DFT results

formula; space group; system; method; remark; calculated E_gap [eV]; experiment
RbAgH2Br4; I222; (010) face, d_slab = 12.1 Å; DFT-HSE06; -; 4.39; -
NiAs-type titanium monosulfide; -; (11-20) face, d_slab = 4.8 Å; DFT-HSE06; -; 0.00; -
La2FePdO6; R-3; (11-20) face, d_slab = 11.3 Å; DFT-r2SCAN; not the ground state; 0.00; -
InGa3S4; Cm; -; HSE06+D3(BJ); -; 2.25; -
Ca2Rh6B; Fm-3m; (111) surface, 14.0 Å film; DFT-HSE06; -; 0.00; -
BaCaLaN2; P2/m; -; DFT (LDA); -; 0.00; -
Ca3Mg2Al; P4/mmm; -; DFT-HSE06; -; 0.00; -
Nb2Rh; I4/mcm; (101) face, d_slab = 8.0 Å; DFT-PBEsol; -; 0.00; -
chromium(II) bromide (CrBr2); P42/mnm; (001) face, d_slab = 5.6 Å; vdW-DF2; -; 0.00; -
ZrTiPd; I4mm; (100) face, d_slab = 7.9 Å; PBEsol+DMFT; -; 0.00; -
Sc2Pd3Au4; C2/m; -; DFT-PBEsol; -; 0.00; -
MgCdS2; -; slab model of the (010) surface, approximately 13 Å thick; HISS; -; 2.74; -
Ni6Co4CuAl; Imm2; -; DFT-r2SCAN; -; 0.00; -
Ti8AlSb2; C2/m; -; HISS; -; 0.00; -
InBiS; C2/m; -; r2SCAN+D3(BJ); -; 0.80; -
HfMoN2; P-6m2; (11-20) surface, 8.8 Å film; DFT-PBEsol; -; 0.00; -
Hf3ZrSn2S4Se8; Cm; -; rev-vdW-DF2; -; 0.27; -
Li4Al3GaSe8; I-4m2; -; DFT-r2SCAN; -; 2.05; -
CaLa2ZrO6; R-3; (11-20) face, d_slab = 6.0 Å; HISS+SOC; -; 5.17; -
TaCo2NiSi5; -; (11-20) film, about 8 Å thick (on the ordered crystal's own axes), with Pt for the outermost Co; DFT-r2SCAN; -; 0.00; -
Cr2CoB2; P4/mbm; (101) face, d_slab = 5.2 Å; DFT-HSE06; -; 0.00; -
LaAu4; I4/mmm; (001) face, d_slab = 4.8 Å; HISS; -; 0.00; -
LuFe2Si2; I4/mmm; (100) surface, 3.9 Å film; DFT-PBEsol; -; 0.00; -
Y2S2Se; Immm; (010) face, d_slab = 10.7 Å; DFT-r2SCAN; -; 2.37; -
ScAl5N6; P31m; -; DFT-HSE06; -; 5.25; -
ZrAl2Si; I4/mmm; -; MS-PBEl; -; 0.00; -
Ta6V7; R-3m; (10-11) face, d_slab = 4.3 Å; DFT-PBEsol; -; 0.00; -
Ta2Co3Sn; P63/mmc; (10-10) face, d_slab = 8.6 Å; r2SCAN+rVV10; -; 0.00; -
Ir3Rh3Pt2Al8; Fmm2; -; r2SCAN+SOC; -; 0.00; -
manganese dioxide (MnO2); I4/m; (110) face, d_slab = 6.9 Å; DFT-HSE06; not the ground state; 1.61; bulk MnO2 (α, I4/m): band gap = 1.3 eV
silicon carbide (SiC); Amm2; (010) face, d_slab = 6.3 Å; HISS; -; 0.00; bulk SiC (4H, P63mc): band gap = 3.27 eV (298 K)
MgHfCuZn; F-43m; -; DFT-PBEsol; -; 0.00; -